compound & case & functional & remark & result \\
\hline
(100)-oriented Si slab with a 2×1 reconstruction and every dimer atom singly terminated by F & one impact of a neutral 25 eV Ne atom, perpendicular incidence, target point 0.1 Å from the highest Si, line 0.59 Å from F lying 1.5 Å above the top and 0.10 Å from Si lying at the top, substrate at 0 K, depth zero at the host's highest atom and negative above it & r2SCAN molecular dynamics & one trajectory, not a mean & E$_{kin}$ of the projectile at 32.2 fs 3.86 eV; E$_{kin}$ of the projectile at 48 fs 1.26 eV; E$_{kin}$ of the projectile at 81 fs 1.57 eV; E$_{kin}$ of the projectile at 97.9 fs 1.18 eV; E$_{kin}$ of the projectile at 119.4 fs 1.08 eV; E$_{kin}$ of the projectile at 158.4 fs 1.19 eV \\
bare anatase TiO2(101) & one impact of a neutral 25 eV Ar atom, incident along the normal, aimed at a point 0.1 Å from the highest Ti atom, on a line that passes 1.58 Å from O at the top and 0.10 Å from Ti 0.9 Å below the top, slab at 0 K, depths below the host's highest atom, negative above it & r2SCAN molecular dynamics & one trajectory, not a mean & E$_{kin}$ of the projectile at 1.2 fs 25.02 eV; E$_{kin}$ of the projectile at 7.1 fs 25.05 eV; E$_{kin}$ of the projectile at 13 fs 24.88 eV; E$_{kin}$ of the projectile at 18.9 fs 23.35 eV; E$_{kin}$ of the projectile at 26.3 fs 11.92 eV; E$_{kin}$ of the projectile at 29 fs 4.68 eV \\
fluorinated m-HfO$_{2}$(-111) holding 18.3 F/nm², after 2.3/nm² exchanges of O for 2 F & one impact of a neutral 25 eV Ar atom, incidence: normal, impact parameters: 1.32 Å (F, 1.0 Å above origin) and 0.56 Å (Hf, 0.5 Å below origin), slab temperature: 0 K, depth origin: topmost host atom, positive downward & r2SCAN molecular dynamics & the total energy wasn't well conserved; one trajectory, not a mean & E$_{kin}$ of the projectile at 38.1 fs 7.88 eV; E$_{kin}$ of the projectile at 47.1 fs 10.98 eV; E$_{kin}$ of the projectile at 56 fs 11.23 eV; E$_{kin}$ of the projectile at 64.8 fs 11.29 eV; E$_{kin}$ of the projectile at 73.6 fs 11.29 eV \\
β-Si3N4(0001) with 6.0 NH2 and 6.0 NH per nm², after 6.0 exchanges per nm² of NH2 for Cl & one impact of a neutral 25 eV Ar atom, incident along the normal, aimed at a point 0.1 Å from the highest Si atom, on a line that passes 1.00 Å from Cl 1.7 Å above the top and 0.10 Å from Si 0.1 Å below the top, slab at 0 K, depths below the host's highest atom, negative above it & r2SCAN molecular dynamics & one trajectory, not a mean & E$_{kin}$ of the projectile at 1.2 fs 25.01 eV; E$_{kin}$ of the projectile at 7.1 fs 24.91 eV; E$_{kin}$ of the projectile at 13 fs 23.93 eV; E$_{kin}$ of the projectile at 19 fs 19.13 eV; E$_{kin}$ of the projectile at 24.2 fs 12.19 eV; E$_{kin}$ of the projectile at 27.1 fs 9.94 eV \\
Cl-terminated Si$_{0.5}$Ge$_{0.5}$(100)-(2×1) (one Cl per dimer atom) & one impact of a neutral 5 eV H atom, incident at 0° to the surface normal, trajectory 0.53 Å from Cl (height 2.0 Å above the top) and 1.22 Å from a top-level Ge, 0 K slab, depth zero at the host's highest atom and increasing inward & r2SCAN molecular dynamics & one trajectory, not a mean & E$_{kin}$ of the projectile at 11.4 fs 4.71 eV; E$_{kin}$ of the projectile at 13.5 fs 4.77 eV; E$_{kin}$ of the projectile at 17.7 fs 4.62 eV; E$_{kin}$ of the projectile at 19.8 fs 4.67 eV; E$_{kin}$ of the projectile at 21.9 fs 4.79 eV; E$_{kin}$ of the projectile at 26.1 fs 4.88 eV \\
free sheet of graphene & one impact of a neutral 25 eV Ne atom, incident along the normal, aimed at a point 0.1 Å from the highest C atom, on a line that passes 0.10 Å from C at the top and 1.36 Å from C at the top, slab at 0 K, depths below the host's highest atom, negative above it & r2SCAN molecular dynamics & one trajectory, not a mean & E$_{kin}$ of the projectile at 0.8 fs 25.00 eV; E$_{kin}$ of the projectile at 5 fs 24.63 eV; E$_{kin}$ of the projectile at 9.3 fs 21.49 eV; E$_{kin}$ of the projectile at 14.7 fs 7.24 eV; E$_{kin}$ of the projectile at 15.8 fs 4.39 eV; E$_{kin}$ of the projectile at 35.3 fs 1.66 eV \\
initially bare Cu(111), after adding 9.1 Cl per nm² & one impact of a neutral 15 eV Ar atom, incident along the normal, on a line that passes 0.84 Å from Cl 1.6 Å above the top and 0.17 Å from Cu 0.4 Å below the top, slab at 0 K, at the moment of the greatest force on the projectile & r2SCAN molecular dynamics & the total energy wasn't well conserved; one trajectory, not a mean & projectile KE 5.63 eV \\
free monolayer of h-BN & one impact of a neutral 25 eV F atom, incident along the normal, aimed at a point 0.1 Å from the highest B atom, on a line that passes 0.10 Å from B at the top and 1.38 Å from N at the top, slab at 0 K, depths below the host's highest atom, negative above it & r2SCAN molecular dynamics & one trajectory, not a mean & E$_{kin}$ of the projectile at 49.4 fs 0.84 eV; E$_{kin}$ of the projectile at 73 fs 0.71 eV; E$_{kin}$ of the projectile at 96.9 fs 0.67 eV \\